{"formula": "CCHCHCHCHCC* dissociation to CCHCHCCHCC* + H* at the (110) surface of molybdenum", "xc": "harmonic transition-state theory on r2SCAN+rVV10//rev-vdW-DF2", "remark": "the same calculation in rev-vdW-DF2 missed its lab check on barriers", "log10 of the forward rate constant in s⁻¹ at 200 °C": 8.2, "log10 of the forward rate constant in s⁻¹ at 300 °C": 9.1, "log10 of the forward rate constant in s⁻¹ at 400 °C": 9.8, "log10 of the reverse rate constant in s⁻¹ at 300 °C, per site at unit coverages": 5.0}
{"formula": "reaction Ru(acac)2(CO)2* + H* → Ru(acac)(CO)2* + Hacac* on Ru(0001) precovered with 5.0 H per nm²", "case": "1.59 nm² cell, Hacac: acetylacetone (enol), acac: acetylacetonate", "xc": "harmonic transition-state theory on rev-vdW-DF2", "remark": "this method missed its lab check on clean surfaces' barriers; the search may have missed a lower arrangement of the layer; only an estimate, as no saddle converged; may be too fast, as any rise to the separated fragments isn't counted", "log10 of the forward rate constant in site⁻¹ s⁻¹ at 200 °C and unit coverages": 0.1, "log10 of the forward rate constant in site⁻¹ s⁻¹ at 300 °C and unit coverages": 2.6, "log10 of the forward rate constant in site⁻¹ s⁻¹ at 400 °C and unit coverages": 4.3}